Simulation summary

r2SCAN+rVV10 with HSE06 band edges predicts that a film of Ru(0001) on Ca4Bi2O(001) (remark: this method failed a lab check: a barrier's change between two metals on one substrate) has an electron injection barrier of 0.193 eV and a hole injection barrier of 0.730 eV.
r2SCAN+rVV10 with HSE06 band edges gives a film of In(110) on InSe(0001) (P-6m2) (remark: this method failed a lab check: a barrier's change between two metals on one substrate) an electron injection barrier of -0.158 eV and a hole injection barrier of 1.26 eV.
r2SCAN+rVV10 with HSE06 band edges gives Fm-3m Pt(111) on P-3m1 Ge2As2Te5(0001) (remark: this method failed a lab check: a barrier's change between two metals on one substrate) an electron injection barrier of 0.232 eV and a hole injection barrier of 0.220 eV.
r2SCAN+rVV10 with HSE06 band edges gives a film of Ta2N(0001) on WS2(0001) (remark: this method failed a lab check: a barrier's change between two metals on one substrate) an electron injection barrier of 0.608 eV and a hole injection barrier of 0.896 eV.
r2SCAN+rVV10 with HSE06 band edges gives I41md TaP(101) on I41/amd YPO4(100) (remark: this method failed a lab check: a barrier's change between two metals on one substrate) an electron injection barrier of 3.20 eV and a hole injection barrier of 4.67 eV.
In the lab, Ni on Ga2O3 shows a Schottky barrier for electrons of 1.13 eV (film, XPS). r2SCAN+rVV10 with HSE06 band edges predicts that β-gallia-type Ga2O3(100) with a Ni(111) overlayer has an electron injection barrier of 0.537 eV.
r2SCAN+rVV10 with HSE06 band edges gives Pnma Ni2Si(100) on Immm Rb2PtS2(001) (remark: this method failed a lab check: a barrier's change between two metals on one substrate) an electron injection barrier of 0.765 eV and a hole injection barrier of 1.64 eV.
r2SCAN+rVV10 with HSE06 band edges gives a film of TaN(10-11) (P-6m2) on NaTmS2(10-14) (remark: this method failed a lab check: a barrier's change between two metals on one substrate; 4f levels left out) an electron injection barrier of 0.407 eV and a hole injection barrier of 2.76 eV.
r2SCAN+rVV10 with HSE06 band edges predicts that a film of Ir3Si(101) on SiC2N4(111) (remark: this method failed a lab check: a barrier's change between two metals on one substrate) has an electron injection barrier of 2.90 eV and a hole injection barrier of 2.66 eV.
r2SCAN+rVV10 with HSE06 band edges gives 1L ZrS2 on a Sb(0001) electrode (remark: this method failed a lab check: a barrier's change between two contacts, against spectra) an electron injection barrier of 0.250 eV and a hole injection barrier of 1.74 eV.
r2SCAN+rVV10 with HSE06 band edges gives a film of AlB2(0001) on 4H SiC(10-10) (remark: this method failed a lab check: a barrier's change between two metals on one substrate) an electron injection barrier of 1.84 eV and a hole injection barrier of 1.30 eV.
r2SCAN+rVV10 with HSE06 band edges predicts that a film of Hf2Te(001) on SrGa4O7(110) (remark: this method failed a lab check: a barrier's change between two metals on one substrate) has an electron injection barrier of 0.452 eV and a hole injection barrier of 3.92 eV.